{"formula": "O vacancy in amorphous In–Ga–Zn–O with a cation ratio In:Ga:Zn of 1:3:6", "case": "average over sites", "xc": "HSE06 (relaxed in HSE06)", "remark": "a learned potential made the glass; not checked against measurements; the RPA puts such levels lower in energy; some of its traps are shallow in r2SCAN, and may ionise in a larger cell", "(2+/0) thermodynamic transition level below the conduction band edge [eV]": 0.13, "energy separation EC − ET for the +2/0 transition, each charge state having made any downhill hop [eV]": 0.05, "E_CBM − E(+2/0) with both charge states at the same site [eV]": 0.27}